Computed values

r2SCAN+U gives ScCrF5 (P21/c) a cell volume per atom of 14.8 Å3/atom.
DFT-r2SCAN predicts that MgGa3Al (Cmce) has a cell volume per atom of 18.3 Å3/atom.
DFT-r2SCAN gives lanthanum aluminum uranium oxide (LaAlUO₆) (P3̄1c) a cell volume per atom of 14.0 Å3/atom.
DFT-r2SCAN gives Mg₄In₃ intermetallic (I4/mmm) a cell volume per atom of 23.4 Å3/atom.
DFT-r2SCAN predicts that La2Cd3Sn3 (Pmmm) has a cell volume per atom of 26.7 Å3/atom.
DFT-r2SCAN predicts that La₂AuSn₂ intermetallic (C2/m) has a cell volume per atom of 28.3 Å3/atom.
r2SCAN+rVV10 predicts that francium chromium selenide (Fr₂Cr₃Se₆) (C2/m) has a cell volume per atom of 27.5 Å3/atom.
DFT-r2SCAN gives ordered RuGa₀.₂Al₀.₈ (P4/mmm) a cell volume per atom of 13.3 Å3/atom.
DFT-r2SCAN gives yttrium scandium nickel antimonide (YScNi₂Sb₂) (Pm) a cell volume per atom of 19.9 Å3/atom.
DFT-r2SCAN gives potassium thallium chromium oxide (K₃TlCr₂O₈) (P3̄m1) a cell volume per atom of 17.9 Å3/atom.
r2SCAN+rVV10 gives Tc₃Se₄F (P1̄) a cell volume per atom of 19.8 Å3/atom.
DFT-r2SCAN predicts that cesium barium chromium hydride (CsBaCrH₆) (P3m1) has a cell volume per atom of 16.1 Å3/atom.
r2SCAN+rVV10 predicts that potassium sodium bismuth phosphide (K₄Na₂BiP) (P6̄m2) has a cell volume per atom of 34.2 Å3/atom.
DFT-r2SCAN predicts that Mg8IrGe2 (C2/m) has a cell volume per atom of 19.3 Å3/atom.
r2SCAN+U gives PuOF₂ (C2/c) a cell volume per atom of 16.2 Å3/atom.
DFT-r2SCAN gives sodium scandium neptunium selenide (Na₃Sc₂NpSe₆) (C2/m) a cell volume per atom of 24.4 Å3/atom.